Calculated properties

We ran RPBE on interstitial N next to a vacancy of Cu in CuAl (C2/m) (vacancy on the 2a Cu site, cell with β = 125°) (remark: not checked against measurements; a lower pair with a displaced host atom isn't counted) and found that its formation energy relative to the most stable N site in the extreme Cu-rich limit, where a native defect has zero formation energy is 0.62 eV, its formation energy relative to the most stable N site in the extreme Al-rich limit, where a native defect has zero formation energy is 0.62 eV and its relative formation energy of N (most stable site = 0) at chemical potentials midway between the two limits is 0.62 eV.
We ran r2SCAN on the (N_{i} + V_{Al}) complex in Al3 Zr1 (I4/mmm) (V_Al on Wyckoff 4e, D0_23-type) (remark: not checked against measurements) and found that its formation energy relative to the most stable N site in the extreme Al-rich limit, where a native defect has zero formation energy is 1.99 eV, its formation energy relative to the most stable N site in the extreme Zr-rich limit, where a native defect has zero formation energy is 0.25 eV and its relative formation energy of N (most stable site = 0) at chemical potentials midway between the two limits is 0.72 eV.